Calculations on the Bi_Y defect in lanthanum yttrium aluminum oxide (LaYAl2O6) (#155) (substituted fraction x = 1/4) with HSE06@PBE yield a calculated max. energy gap near EF of 5.488 eV and a calculated energy of the lowest unoccupied state relative to the highest occupied state of 5.488 eV.

With GGA-PBEsol, we obtain for SnCSi22 (#38) (remark: doubtful: the gap is so narrow that the bands may be inverted) an electron effective mass of 0.27 m0.

With PET-OMat-S (machine-learned potential), we obtain for a neutral Te interstitial in WMoTe4 (P-6m2) (24-atom cell, from the pure elements) (remark: doubtful: it includes the strain energy of another functional's geometry) an E_form of 5.12 eV.

With GGA-PBEsol, we obtain for the N_O defect (next to 1 Al and 2 Nb) in aluminum niobate (#60) (substituted fraction x = 1/32) an energy of substitution of 5.05 eV.

With r2SCAN+D3(BJ), we obtain for a sheet of WAsBr (P63mc) (1 layer) (remark: doubtful) an ionization potential (IP) of 6.10 eV.

With r²SCAN, we obtain for the (010) surface of Pt2SeTe3 (Cm) (4.0 Å film) a work function of 4.25 eV.

With GGA-PBEsol, we obtain for the (111) surface of L12 MnNi3 (Pm-3m) (6.1 Å film) a surface energy σ of 2.44 J/m^2.

Calculations on the (100) surface of cristobalite-type BAsO4 (I-4) (4.5 Å film) with PET-OMat-S (machine-learned potential) yield a surface energy σ of 1.32 J/m^2.

Calculations on the Pb3C2Ge(11-20) surface (#156) (5.9 Å thick layer) with MACE-MPA-0 (machine-learned potential) yield a surface energy σ of -0.26 J/m^2.

Calculations on a free-standing 2D crystal of tin titanium selenide (SnTiSe4) with GGA-PBEsol yield an electronic DOS in a window of about ±0.4 eV centered on the Fermi energy of 0.287 states/eV per atom.

Calculations on scheelite-type hafnium germanate with HSE06@PBE yield a calculated max. energy gap near EF of 6.257 eV and a calculated energy of the lowest unoccupied state relative to the highest occupied state of 6.257 eV.

With SCAN, we obtain for Cd2Sn3O8 (C2/m) (remark: doubtful: it includes the strain energy of another functional's geometry) a ΔEf of -1.66 eV per atom.

Calculations on the V_N^0 defect in niobium molybdenum nitride (NbMoN2) (#187) (36-atom supercell) with GGA-PBE (remark: doubtful) yield an electronic DOS in a window of about ±0.4 eV centered on the Fermi energy of 0.462 states/eV per atom.

With GGA-PBEsol, we obtain for the (010) surface of Al5InN6 (C2/m) (13.3 Å film) an EA of 4.05 eV.

With r2SCAN+rVV10, we obtain for the (101) surface of RhPb2 (I4/mcm) (11.0 Å film) an electronic DOS in a window of about ±0.2 eV centered on the Fermi energy of 0.590 states/eV per atom.

Calculations on the ordered Hf0.5Ti0.5O2(100) surface (#119) (3.9 Å thick layer) with GGA-PBE yield an ionization potential (IP) of 7.22 eV.